| Crystal | Space group | System | Functional | Remark | Result |
|---|---|---|---|---|---|
| La2Zr2O7 | C2/m | F on O's site, site 2c at 0 0 0.5, in the growth that favours it most | r2SCAN with HSE06 band edges | further charges may be stable | formation energy with Fermi level in mid gap -0.92 eV |
| Ca₆MnN₅ | P6₃/mcm | (10-12) face, outermost layer Ca, subsurface N | r²SCAN | - | surface energy 0.87 J/m² |
| Sc₅Si₂Te | I4/mcm | (001) face, outermost layer a half layer of Te, subsurface 2 Sc | r²SCAN | - | outer atoms move out from slab middle (Te) -0.14 Å |
| Ni₂Sc₂O₇ | Fd-3m | Fe_Ni defect | r2SCAN with HSE06 band edges | further charges may be stable | transition level above valence band (+1/0) 1.21 eV; transition level below conduction band (+1/0) 0.79 eV |